Computed values

## baddeleyite (zirconia), Zr-site Si, charge -1, spin 1/2, about C1 symmetry, nucleus: Zr with 7 O at 2.04 to 2.28 Å, 3.46 Å from the atom with the most spin
DD-PBE0 on HSE06 geometries results
remark: the isotropic part is numerically unsure by about 3 MHz; the isotropic part lacks core polarization
isotropic ⁹¹Zr hyperfine coupling a: -7.91 MHz